* Ta3Fe8Ga (P3m1): r2SCAN average volume per atom 13.2 Å3/atom